First-principles data

Crystal, System, Theory, Remark, Bader charge of the reacting Si atom at the transition state [e], Bader charge of the reacting O atom at the transition state [e], Bader charge of the reacting Ti atom at the transition state [e], Bader charge of the reacting Cl atom at the transition state [e]
amorphous SiO2 with 4.1 OH per nm², "reaction [C2H3O2]* + TiCl4 → Cl* + [C2H3O2]TiCl3 at a full inhibitor layer of acetic acid (bound by AcOH + OH* → C2H3O2* + H2O; 3.4 per nm²), less one molecule per cell,, 1.45 nm² cell", r2SCAN+rVV10, an unconfirmed saddle; one patch of a glass that a learned potential made; the slab has a lower form, 3.30, -1.38, 2.11, -0.63